Computed values

rhombohedral Al$_9$Ni$_2$Pt$_3$Ti [R3] was studied in DFT (PBEsol), where its density of states within about 0.4 eV of the Fermi level equals 0.439 states/eV per atom and its energy of mixing from PtNiAl3 and PtTiAl3 in the P3m1 structure equals 63.13 meV/atom.
Au2Cu2Sn [I4mm] was studied in r2SCAN+SOC, where its density of states within about 0.4 eV of the Fermi level equals 0.287 states/eV per atom.